Calculations on the reaction Ru(EtCp)2 → C14H17Ru* + H* (by C-H scission; Ru(EtCp)2 = bis(ethylcyclopentadienyl)ruthenium) at a full inhibitor layer of bis(dimethylamino)dimethylsilane (bound by SiMe2(NMe2)2 → SiC4H12N* + C2H6N*; 1.3 per nm²), less one molecule per cell, on pristine W(110) (1.48 nm² supercell) with r2SCAN+rVV10 yield a QTAIM charge of the reacting W atom at the transition state of 0.29 e, a QTAIM charge of the reacting C atom at the transition state of -0.41 e and a QTAIM charge of the reacting H atom at the transition state of -0.15 e.